First-principles data

Crystal & System & Functional & Remark & Arrhenius E$_{a}$ of the reaction from the adsorbed state at 250 °C [eV] & Base-10 logarithm of the unimolecular rate constant from the adsorbed state in s⁻¹ at 250 °C & log10 of the probability of reaction per gas-surface collision at 250 °C \\
\hline
amorphous Al$_{2}$O$_{3}$ with 7.2 OH/nm² & reaction [C5H7O2]* + HfCl4 → Cl* + [C5H7O2]HfCl3* at a full inhibitor layer of acetylacetone (enol) (bound by Hacac + OH* → C5H7O2* + H2O; 3.6 per nm²), cell footprint 1.11 nm², gas pressure set to 10 Pa & transition-state theory on HSE06-D3(BJ)//r2SCAN+rVV10 & not checked against measurements; an unconfirmed saddle; one patch of a glass that a learned potential made; the slab has a lower form; with estimated vibrations & 1.42 & -0.6 & -2.2 \\
amorphous WO3 with 4.1 OH per nm² (a model of tungsten's native oxide) & reaction Ru(C6H6)(chd) → Ru(C6H6)* + chd (Ru(C6H6)(chd) = (benzene)(1,3-cyclohexadiene)ruthenium), 1.46 nm² cell, gas at 10 Pa & transition-state theory on HSE06-D3(BJ)//r2SCAN+rVV10 & r2SCAN+rVV10 missed its lab check on sticking probabilities; a lower path may exist; from a constrained structure, not a true saddle; its electronic state is in doubt; may be too low, as electrons probably enter the slab's coarsely sampled conduction band; one patch of a glass that a learned potential made; with estimated vibrations & 1.50 & -1.7 & -12.2 \\